Computed values

Crystal, System, Theory, Remark, Result
α-cristobalite SiO2(101) with 2.4 OSiMe3 and 2.4 OH per nm², "surface C atom (bonded to 3 H, and to F of the adsorbate; 1.5 Å above the adsorbate-free surface's top heavy atom) beside reacted ClF3 (split into CH3Cl (with CH3 from the slab, with no bond to the surface), CH3F (with CH3 from the slab, with no bond to the surface) and 2 × F (on Si)), coverage 0.61 per nm²", r2SCAN ΔSCF on r2SCAN+rVV10 geometries, "its lab check passed, but had no case like this; one of several forms of this termination; other products may be lower", binding energy E_b of the carbon 1s level with respect to the vacuum level of the surface without adsorbates (calibrated to one measured line) 292.10 eV
0.5 ML O(3-fold hollow)/Mo(110)-(2×1), "C atom (bonded to 3 H and C; 2.5 Å above the adsorbate-free surface's top heavy atom) of intact adsorbed acetylacetone (enol), coverage 0.89 per nm²", PBEsol ΔSCF on r2SCAN+rVV10 geometries, "its lab check passed, but had no case like this; at best metastable, as a reacted form is lower", "C 1s binding energy (referenced to the Fermi level, calibrated to one measured line) 284.89 eV"
uncovered (0001) face of ruthenium, "C atom (bonded to 3 H and N; one of 8 alike) of intact adsorbed Hf(NMe2)4, coverage 0.99 per nm²", RPBE ΔSCF on r2SCAN+rVV10 geometries, "its lab check passed, but had no case like this", "C 1s binding energy (referenced to the Fermi level, calibrated to one measured line) 285.44 eV"
gaseous acetaldehyde (MeCHO), "C atom (bonded to 3 H and C), isolated molecule", HSE06 ΔSCF on r2SCAN+rVV10 geometries, -, "C 1s CEBE (vs. vacuum, calibrated to one measured line) 291.50 eV; ΔBE(C 1s) vs. gas-phase CH4 (reference C bonded to 4 H) 0.66 eV"
clean α-Al2O3(0001) surface, "C atom (in C2F3O2; bonded to 2 O and C) of reacted CF3COOH (split into C2F3O2 (on Al) and H (on O)), coverage 0.73 per nm²", r2SCAN ΔSCF on r2SCAN+rVV10 geometries, "its lab check passed, but had no case like this; other products may be lower; less sure, as electrons probably drifted into a level that the hole pulls down", binding energy E_b of the carbon 1s level with respect to the vacuum level of the surface without adsorbates (calibrated to one measured line) 294.29 eV
clean Si(100)-p(2×2) surface with asymmetric dimers, "C atom (in C6H7; bonded to 3 C, and to Si of the surface) of reacted Pt(MeCp)Me3 (split into C8H13Pt (on Si) and CH3 (on Si)), coverage 0.85 per nm²", PBEsol ΔSCF on r2SCAN+rVV10 geometries, "its lab check passed, but had no case like this; other products may be lower", binding energy E_b of the carbon 1s level with respect to the vacuum level of the surface without adsorbates (calibrated to one measured line) 289.88 eV
clean m-HfO2(-111), "C atom (bonded to 2 H, C and Ga, and to Hf of the surface) of intact adsorbed GaEt3, coverage 0.76 per nm²", r2SCAN ΔSCF on r2SCAN+rVV10 geometries, "its lab check passed, but had no case like this", binding energy E_b of the carbon 1s level with respect to the vacuum level of the surface without adsorbates (calibrated to one measured line) 288.74 eV
clean RuAl(110), "C atom (in C4O4W; bonded to O and W, and to Ru of the surface) of reacted W(CO)6 (split into C4O4W (on Al and Ru) and 2 × CO (on Ru)), coverage 1.00 per nm²", RPBE ΔSCF on r2SCAN+rVV10 geometries, "its lab check passed, but had no case like this; other products may be lower", "C 1s binding energy (referenced to the Fermi level, calibrated to one measured line) 285.07 eV"